Crystal  Space group  System  Theory  Remark  Result
VMnAs  P4/nmm  -  PET-OMat-S (machine-learned potential)  -  ΔHf -0.28 eV/atom
Ta3Mo4  R-3m  -  DFT (LDA)  -  near-Fermi-level density of states (DOS, window half-width ≈ 0.2 eV) 0.485 states/eV per atom
MnZnGa  P4/nmm  -  SevenNet-0 (machine-learned potential)  -  ΔHf -0.02 eV/atom
ordered Si₀.₅Ge₀.₂₅Sn₀.₂₅  Fmm2  under 3 GPa pressure  DFT-PBEsol  -  V/N 24.2 Å³ per atom
In₄Ga₂P₅As  P3m1  -  DFT-PBEsol  without LO-TO splitting  highest Γ-point phonon frequency 358 cm⁻¹
Sr₂N₂F  C2/c  -  DFT-r2SCAN  -  computed band gap 0.00 eV
Pb₃Cd₂S₅  R3̄m  -  DFT-HSE06  -  computed band gap 1.47 eV
LaAuCdSb₂  P3m1  fixed LaAuZnSb₂ cell  DFT-r2SCAN  -  computed lowest direct band-gap energy E_dir 0.200 eV
Ca₃PN₃  P4/mmm  -  PET-MAD-S 1.6 (machine-learned potential)  -  ΔHf -0.90 eV/atom
Cu₂SiTe₃  Cmc2₁  -  PET-OMAD-S (machine-learned potential)  -  lowest ω_opt(Γ) (< 0 if imaginary) 35.52 cm⁻¹
Ca₂La₂Rh  P4/mmm  -  DFT-r2SCAN  -  resistivity ρ at 300 K 69.4 μΩ·cm
ordered NiTe₀.₂₅S₀.₇₅  Pm  uniaxial strain ε = +0.75% along [100]  DFT (LDA)  -  near-Fermi-level density of states (DOS, window half-width ≈ 0.2 eV) 0.728 states/eV per atom
ordered Cs₀.₅Na₀.₅LiSnS₂  Cm  -  DFT-PBEsol  -  bulk elastic modulus 11 GPa
InB₂N₂P  I4̄m2  -  PET-OMAD-S (machine-learned potential)  -  V/N 10.6 Å³ per atom
ordered Mg₀.₅Zn₀.₅S  Cm  -  r2SCAN+D4  -  computed band gap 3.30 eV
Pb₃Se₂Te  C2/c  -  PET-MAD-S 1.6 (machine-learned potential)  -  ΔHf -0.62 eV/atom
VGe₂W₃  P4/mmm  -  DFT-HSE06  -  near-Fermi-level density of states (DOS, window half-width ≈ 0.2 eV) 0.408 states/eV per atom
ScHfAu₂  I4/mmm  fixed ScHfIr₂ cell  DFT-HSE06  -  near-Fermi-level density of states (DOS, window half-width ≈ 0.2 eV) 0.652 states/eV per atom; average band velocity magnitude at EF 5.580 10⁵ m/s
CdMgSSe  Pmn21  -  DFT-PBEsol  -  relative permittivity εr (electronic contribution, averaged over directions) 5.418; n∞ (orientational average) 2.328
ScZrRhCu  F-43m  +2.25% biaxial strain in the (001) plane  DFT-HSE06  -  near-Fermi-level density of states (DOS, window half-width ≈ 0.2 eV) 0.589 states/eV per atom; average band velocity magnitude at EF 4.755 10⁵ m/s; E_strain 10.68 meV atom⁻¹; direction-averaged in-plane stress σip (positive for tension) 4.373 GPa
ordered Ca₀.₂₅Sr₀.₇₅S  P4/mmm  -  DFT-PBEsol  -  lowest ω_opt(Γ) (< 0 if imaginary) 63.09 cm⁻¹; relative permittivity εr (electronic contribution, averaged over directions) 4.934; orientation-averaged phonon thermal conductivity at 300 K 8.253 W/(m K); lattice thermal conductivity perpendicular to the c axis at 300 K 9.168 W/(m K); lattice contribution to the c-axis thermal conductivity at 300 K 6.423 W/(m K); average κL at 300 K (isotopically pure) 8.326 W/(m K)
PtCo₂Si₂  P4/mbm  -  MACE-MPA-0 (machine-learned potential)  -  second-order elastic constant C44 62.63 GPa; ν_VRH 0.367; longitudinal sound velocity vl (polycrystalline) 5.602 km/s; shear sound speed (polycrystalline) 2.564 km/s; ΘD (elastic) 377.2 K
MgTiZnGa  Pmmm  -  DFT-PBEsol  -  shear sound speed (polycrystalline) 3.367 km/s; ΘD (elastic) 442.9 K
Rb₄ZnSb₂  R3̄m  -  DFT-PBEsol  doubtful  static dielectric constant κ 8.4